First-principles data

formula, system, method, remark, transition level ε(0/2-) measured down from the CBM [eV]
interstitial O in amorphous InGaZnO4 of low density (5.53 g/cm³), mean over sites, HSE06, "a learned potential made the glass; not checked against measurements, and a related check on crystals missed; the RPA puts such levels lower in energy", 1.10